With optB88-vdW//rev-vdW-DF2, we obtain for SiCl3(a) → SiCl2(a) + Cl(a) on the Mo(321) facet (remark: the same calculation in rev-vdW-DF2 missed its lab check; a reactant or product has no intact minimum; further bonds break past the saddle) an activation barrier from the adsorbed reactant of 0.07 eV.
Calculations on the reaction Ru(CH2CHCHCH2)(PhEt)* → Ru(PhEt)* + CH2CHCHCH2* on Ru(10-11) (PhEt: ethylbenzene) with optB88-vdW//rev-vdW-DF2 (remark: the same calculation in rev-vdW-DF2 missed its lab check; the barrier may be far too high, as the path may not begin at the reactant's lowest pose; the saddle is mainly another motion than the bond's breaking) yield an activation barrier from the adsorbed reactant of 0.53 eV and an energy of the transition state relative to the gas-phase reactant of -4.31 eV.